Sr3Ni4Sb4 (I-42m, No. 121), neutral Sb antisite on the Ni site, 33-atom host supercell, chemical potentials taken from the elemental phases / MACE-MPA-0 (machine-learned potential) / defect formation energy: 1.1 eV
Tl3OAt (P6_3/mmc, No. 194), neutral interstitial H atom, 30-atom host supercell, chemical potentials taken from the elemental phases / SOGGA11 (remark: doubtful: it includes the strain energy of another functional's geometry) / defect formation energy: 2.2 eV
Au3Ag7Sn (P3m1, No. 156), neutral Ag vacancy defect (next to 7 Ag, 2 Au and 2 Sn), 33-atom host supercell, chemical potentials taken from the elemental phases / optB88-vdW (remark: doubtful: it includes the strain energy of another functional's geometry) / defect formation energy: 0.2 eV
Ge4Si (Cm, No. 8), neutral Si vacancy defect (site 2 of 2), Ge-rich environment, 50 atoms per supercell / DFT-r2SCAN (remark: doubtful: the cells may differ in a second way, such as a distortion that only some of them made, so their differences needn't come from the stated change) / defect formation energy: 3.1 eV